LiAuF4 [I4/mcm] by r2SCAN+rVV10 (remark: without LO-TO splitting) -> maximum zone-center phonon frequency (no LO-TO splitting) 590 cm⁻¹
Na₂HgPb [F4̄3m] by DFT-LDA -> formation enthalpy -0.24 eV per atom
FeSeS [Pmn21] by HSE -> calculated band gap Eg 1.87 eV
Ba₂H [P4̄m2] by r2SCAN+rVV10 -> volume 41.1 Å3/atom
Cu₂SiSeS₂ [Imm2] by r²SCAN -> D_calc 4.45 g/cc, ΔE vs. competing phases 3 meV per atom, E_coh per atom 3.97 eV per atom
LuPd₂Au [P4₂/mmc] by r²SCAN -> net magnetic moment μ 0.00 μB per atom
LiCaPdGe [Pnma] by r²SCAN -> D_calc 4.41 g/cc, ΔE vs. competing phases 126 meV per atom, E_coh per atom 3.47 eV per atom, DOS(EF) 0.42 per eV per atom
SrHgTi₂O₆ [R3] by r²SCAN -> D_calc 6.80 g/cc, ΔE vs. competing phases 47 meV per atom, E_coh per atom 5.63 eV per atom